Computed values

Compound; Space group; Functional; Result
GaAlN2; I-42d, #122; HSE06; "calculated minimum direct energy gap 4.22 eV; calculated band gap in the presence of spin-orbit coupling 4.22 eV"
magnesium nitride chloride (Mg2NCl); R-3m, #166; HSE06; calculated minimum direct energy gap 3.65 eV
Ca7Bi2S10; P-1, #2; r2SCAN; calculated minimum direct energy gap 2.20 eV
NaLiTlMgSbSe4; P63mc, #186; r2SCAN; calculated minimum direct energy gap 0.94 eV